Formula	Space group	Method	Result
tetragonal Cu1 Ga1 Se4 Sn1	I-4	r2SCAN+rVV10	nearest neighbours (Cu–Se) 2.41 Å; nearest neighbours (Ga–Se) 2.42 Å; nearest neighbours (Sn–Se) 2.56 Å
cubic Fe4 Mg1 Sc1	F-43m	r²SCAN	nearest neighbours (Fe–Fe) 2.47 Å; nearest neighbours (Sc–Fe) 2.92 Å; nearest neighbours (Mg–Fe) 2.93 Å
monoclinic Br8 K1 La2 Li1	P2/m	r2SCAN+rVV10	nearest neighbours (Li–Br) 2.72 Å; nearest neighbours (La–Br) 2.88 Å; nearest neighbours (K–Br) 3.18 Å
KNiScCl6	P312	r2SCAN+U+rVV10	nearest neighbours (Ni–Cl) 2.42 Å; nearest neighbours (Sc–Cl) 2.49 Å; nearest neighbours (K–Cl) 3.07 Å
monoclinic As4 Hf1 Ni3 Pd1 Ti2	Pm	r²SCAN	nearest neighbours (Ni–As) 2.31 Å; nearest neighbours (Pd–As) 2.46 Å; nearest neighbours (Hf–As) 2.58 Å; nearest neighbours (Ti–As) 2.60 Å
Ti2PSe2	R-3m	r2SCAN+rVV10	nearest neighbours (Ti–P) 2.48 Å; nearest neighbours (Ti–Se) 2.55 Å
Er2FeC4	Ibam	r²SCAN	nearest neighbours (C–C) 1.37 Å; nearest neighbours (Fe–C) 1.90 Å; nearest neighbours (Er–C) 2.36 Å
monoclinic Br1 Ca1 I2 K1	P2₁/m	r2SCAN+rVV10	nearest neighbours (Ca–Br) 2.76 Å; nearest neighbours (Ca–I) 3.12 Å; nearest neighbours (K–Br) 3.18 Å